Ni4SnGe3 (P21/m), (102) surface, no spin by r2SCAN -> γ_surf 1.3 J m-2
LaSc3Se6 (P21/m), (30-1) surface by r²SCAN+rVV10 -> γ_surf 0.6 J m-2
Ga5PtTm (No. 123), (101) slab by r2SCAN -> γ_surf 1.0 J m-2
ZnSiAsP (Cc), (221) surface by r2SCAN -> γ_surf 0.9 J m-2
Al2InSb3 (No. 9), (010) slab by r²SCAN+rVV10 -> γ_surf 0.7 J m-2
L12 Rh3V, (110) slab by r2SCAN -> γ_surf 2.8 J m-2
Be17Ta2 (No. 166), (11-20) slab by r2SCAN -> γ_surf 2.7 J m-2
Zr2SeS2 (Fddd), (012) surface by r2SCAN -> γ_surf 0.6 J m-2
alpha-V2C, (121) slab by LDA -> γ_surf 3.5 J m-2
Sc4Ge3 (No. 220), (211) slab by r2SCAN -> γ_surf 1.5 J m-2
Mo3RbTe3 (No. 176), (10-10) slab by r²SCAN+rVV10 -> γ_surf 0.3 J m-2
ScFeCo2 (R-3m), (10-17) surface by r2SCAN -> γ_surf 2.3 J m-2